Simulation summary

Fe$_5$Sn$_2$Si (Cmmm, No. 65), uniaxial strain ∥ [010]: +3% by r²SCAN (remark: not the ground state; doubtful: it relaxed to a cell whose proportions differ from the given one's by over 8%) => net magnetic moment 1.2 μB/atom
MnCoZn$_6$ (Fm$\bar{3}$m, No. 225) by r²SCAN => net magnetic moment 0.5 μB/atom
FeIr$_3$ (Pm$\bar{3}$m, No. 221) by r²SCAN => net magnetic moment 0.0 μB/atom
Li$_{14}$MnCuO$_9$ (P3, No. 143), +3% (0001) biaxial strain by r2SCAN+rVV10 (remark: doubtful: the cells may be in different spin or electronic states, so their differences needn't come from the stated change) => net magnetic moment 0.2 μB/atom
HfFe$_6$Ge$_6$ (P6/mmm, No. 191), (10$\bar{1}$0)-plane biaxial strain: -2.4%, cell clamped out of plane by AM05 => net magnetic moment 0.5 μB/atom
TaRuPt4 (F-43m) by LAK => net magnetic moment 0.3 μB/atom
MoV$_3$O$_8$ (P2/m, No. 10) by GGA-PBEsol => net magnetic moment 0.3 μB/atom
CsRb3Gd4Se8 (R-3m) by TASK => net magnetic moment 1.8 μB/atom
Sc$_2$CoAl (P4/mmm, No. 123), with the lattice vectors of Sc$_2$CoIn by HISS => net magnetic moment 0.3 μB/atom
Sc$_2$FeCo$_3$ (R$\bar{3}$m, No. 166), -1.6% (0001) biaxial strain by WC => net magnetic moment 0.4 μB/atom
ZrFe$_2$Pd$_9$ (P4/mmm, No. 123) by LDA => net magnetic moment 0.7 μB/atom
MnAlSn (P4/nmm, No. 129), 90° spiral magnetic order by LDA => net magnetic moment 0.0 μB/atom
MnFe3Ni12 (P4/mmm), +0.5% uniaxial strain along [110] by HSE06 => net magnetic moment 1.5 μB/atom
L12-ordered Fe$_3$Pt by WC => net magnetic moment 2.0 μB/atom; vs experiment: saturation moment per atom = 2.2 μB (Cu3Au (L1_2) type, ordered, extrapolated to 0 K, magnetization)
KCuGaF$_6$ (C2, No. 5) by BEEF-vdW => net magnetic moment 0.1 μB/atom
Co$_4$Pd$_5$PtNi$_2$ (P1, No. 1), P1-type order, 25% pairs of dissimilar atoms by HISS (remark: doubtful: the cells may be in different spin or electronic states, so their differences needn't come from the stated change) => net magnetic moment 1.0 μB/atom
BaMnAs (P4/nmm, No. 129) by rev-vdW-DF2 => net magnetic moment 0.6 μB/atom
ScCr2AlO6 (R3), +1.6% uniaxial strain along [0001] by M06 => net magnetic moment 0.6 μB/atom
CrCoF$_6$ (R$\bar{3}$, No. 148) by HISS => net magnetic moment 0.1 μB/atom
FeRhPd$_2$ (P4/mmm, No. 123), UUD spin structure by r²SCAN => net magnetic moment 0.4 μB/atom
FeAlSn (I4mm, No. 107), +1.5% (001) biaxial strain by SOGGA11 => net magnetic moment 0.3 μB/atom
Co$_3$RuAg$_6$Cu$_6$ (Pm, No. 6), ε = +1% along [100], all other strain components zero by GGA-PBEsol => net magnetic moment 0.3 μB/atom
Mn$_2$O$_3$ (R$\bar{3}$c, No. 167) by BEEF-vdW => net magnetic moment 0.0 μB/atom
hexagonal CsNiF$_3$, ferromagnetic (0001) planes stacked antiferromagnetically by SCAN0 => net magnetic moment 0.0 μB/atom; vs experiment: CsNiF3 (phase not stated): saturation moment per atom = 0.12 μB (4.2 K, not the form ordering near 2.7 K)